DFT results

crystal  symmetry  case  functional  remark  formation enthalpy [eV/atom]  lab value
platinum telluride Pt3Te8  R-3  -  r²SCAN+SOC  doubtful: it includes the strain energy of another functional's geometry  -0.2  -
Fe-Ir-Pt-Al compound Fe6IrPtAl8  I4/mmm  -  MACE-MPA-0 (machine-learned potential)  -  -0.5  -
Ti4VIr3  I4/mmm  -  HSE06  doubtful: it includes the strain energy of another functional's geometry  -0.9  -
SnSTe  Imma  -  PBEsol  -  -0.2  -
magnesium silver tin telluride MgAg2SnTe4  I-42m  -  PBEsol  -  -0.3  -
ordered Hf0.2Zr0.1Ti0.7Zn  I4mm  -  PET-OMat-S (machine-learned potential)  -  -0.2  -
FeIr2Rh  I4/mmm  -  LDA  doubtful: it includes the strain energy of another functional's geometry  0.0  -
titanium molybdenum carbide Ti2MoC3  Pnma  -  HSE06  doubtful: it includes the strain energy of another functional's geometry  -0.7  -
Ta2W3S8Se2  Cm  sheet, 1 layer  rVV10  -  -0.8  -
yttrium iridium oxide YIr2O6  P-31m  -  r2SCAN  not the ground state  -1.7  -
Hf2SSe3  P2/m  -  MS-PBEl  doubtful: it includes the strain energy of another functional's geometry  -1.4  -
niobium vanadium carbide Nb2V2C3  C2/m  -  HSE06  doubtful: it includes the strain energy of another functional's geometry  -0.7  -
Y-Ti-Ir-Al compound YTiIr2Al  I-4m2  -  r²SCAN+SOC  -  -1.0  -
barium iridium oxide Ba3IrO7  P4/mbm  -  PBEsol  -  -1.9  -
Ti2CoNiPt4Al4  Cm  -  r2SCAN  -  -0.8  -
Fe-Mn-Co compound Fe6MnCo2  R-3  -  r2SCAN  -  -0.1  -
FeSN  Pmn2_1  -  MS1  doubtful: it includes the strain energy of another functional's geometry  -0.1  -
titanium nitride Ti4N3  I4/mmm  -  MS-B86bl  doubtful: it includes the strain energy of another functional's geometry  -1.5  -
PdAgO2  P2/m  -  LDA  -  -0.6  -
TaNbWMo  F-43m  -  PET-MAD-S 1.6 (machine-learned potential)  -  -0.1  -
gallium(III) arsenide  P4_2/mnm  -  LDA  -  -0.2  GaAs (F-43m): formation enthalpy -71 kJ/mol (298 K)
Zr2HfSiO8  I-4  -  PBEsol  -  -3.4  -
Y2PtSi  Amm2  -  r2SCAN  -  -1.1  -
vanadium hafnium niobium carbide VHf2NbC4  C2/m  -  r2SCAN  doubtful: it includes the strain energy of another functional's geometry  -0.9  -